First-principles data

HSE12s+SOC run on ordered Ta₀.₅Nb₁.₅Se [No. 99], +3% (001) biaxial strain finished: density of electronic states g(E) within roughly 0.2 eV on either side of the Fermi level = 0.432 states/eV per atom
BEEF-vdW run on CoLa₂Si [No. 160] finished: density of electronic states g(E) within roughly 0.2 eV on either side of the Fermi level = 1.081 states/eV per atom, Fermi-surface average of v_F = 2.146 10⁵ m/s
revTPSS run on W3NbC4 [Cmm2] finished: density of electronic states g(E) within roughly 0.2 eV on either side of the Fermi level = 0.361 states/eV per atom
GGA-PBEsol run on Pt₆SrB₂ [No. 191] finished: density of electronic states g(E) within roughly 0.2 eV on either side of the Fermi level = 0.273 states/eV per atom, Hill-averaged shear modulus G_H = 46.26 GPa, Young's modulus E in the Hill approximation = 127.8 GPa, c11 = 268.5 GPa, c12 = 139.2 GPa, c13 = 102.0 GPa
r2SCAN-L run on Au₂BaBAs [No. 107] finished: density of electronic states g(E) within roughly 0.2 eV on either side of the Fermi level = 0.309 states/eV per atom
r2SCAN+SOC run on Ba2AuIn3 [Cm] finished: density of electronic states g(E) within roughly 0.2 eV on either side of the Fermi level = 0.651 states/eV per atom
LDA (VWN) run on NiPt₃Mn₄ [No. 123] finished: density of electronic states g(E) within roughly 0.2 eV on either side of the Fermi level = 0.610 states/eV per atom, DOS spin polarization near E_F = -25.74 %, maximum spin magnetic moment on a single atom = 3.702 μB
GGA-PBEsol run on GaMo [No. 63] finished: density of electronic states g(E) within roughly 0.2 eV on either side of the Fermi level = 0.819 states/eV per atom, Fermi-surface average of v_F = 3.564 10⁵ m/s
GGA-PBEsol run on ordered Sn₀.₃₇₅Si₀.₁₂₅Ge₀.₅ [No. 8], at a pressure of 0.5 GPa finished: density of electronic states g(E) within roughly 0.2 eV on either side of the Fermi level = 0.117 states/eV per atom
WC run on Ni3Sn4 [C2/m], +3.6% shear strain between [010] and [100] finished: density of electronic states g(E) within roughly 0.2 eV on either side of the Fermi level = 0.422 states/eV per atom
HSE run on MnNb₅ [No. 65] finished: density of electronic states g(E) within roughly 0.2 eV on either side of the Fermi level = 0.767 states/eV per atom, Hill-averaged shear modulus G_H = 41.34 GPa, Young's modulus E in the Hill approximation = 115.6 GPa, Poisson's ratio ν_H in the Hill approximation = 0.398, longitudinal sound velocity v_l (polycrystalline) = 5.313 km s⁻¹, polycrystalline transverse sound velocity = 2.187 km s⁻¹
GGA-PBEsol run on CuBa₂N₂ [No. 139], in the Ca₂CuN₂ lattice finished: density of electronic states g(E) within roughly 0.2 eV on either side of the Fermi level = 0.317 states/eV per atom, orientationally averaged unscreened plasma frequency = 4.514 eV, intraband plasma energy for polarisation parallel to the basal plane = 5.376 eV, ω_p ∥ c = 1.819 eV, direction-averaged ρλ = 15.68 10⁻¹⁶ Ω m², resistivity–mean free path product in the basal plane = 11.39 10⁻¹⁶ Ω m²